Computed values

tetragonal LiGaI₄ in I4̄, neutral vacant Ga site, 48-atom supercell by r2SCAN+D3(BJ)-ATM → net spin moment of the cell 1 μB, largest spin moment on one atom 0.334 μB
orthorhombic K₂HgTe₂ in Ibam, Bi atom occupying a Te lattice site, 1 of 12 replaced by PBEsol → net spin moment of the cell 1 μB, largest spin moment on one atom 0.337 μB
monoclinic InNbO₄, Hg atom occupying an In lattice site, 1 of 4 replaced by LDA (remark: doubtful: the moment doesn't fit the electron count, so bands are partly filled on this k-mesh) → net spin moment of the cell 0.721 μB, largest spin moment on one atom 0.126 μB
trigonal Co₅Ni₂Ge₄ in P3m1, Pt atom occupying a Co lattice site (next to 7 Co, 6 Ge and 1 Ni), 1 of 15 replaced by r²SCAN (remark: doubtful) → net spin moment of the cell 15.53 μB
rhombohedral Ag₂PbSnCl₆ in R3, neutral vacant Cl site (site 1 of 2), 30-atom supercell by HSE06 → net spin moment of the cell 1 μB, largest spin moment on one atom 0.122 μB
rhombohedral Zn₂Cr₃GaSe₈ in R3̄m, neutral vacant Se site (next to 2 Cr, 1 Ga and 1 Zn), 28-atom supercell by TM (remark: not the ground state; doubtful: the moment doesn't fit the electron count, so bands are partly filled on this k-mesh) → net spin moment of the cell 19.12 μB, largest spin moment on one atom 3.365 μB
SrTiSi2O7 in Cmcm, In substituting for Ti, 1 in 4 by r²SCAN (remark: doubtful: the cell isn't fully relaxed) → net spin moment of the cell 1 μB, largest spin moment on one atom 0.871 μB
rocksalt ScS, Mn atom occupying a Sc lattice site, 1 of 16 replaced by HSE12s → net spin moment of the cell 6.363 μB, largest spin moment on one atom 4.566 μB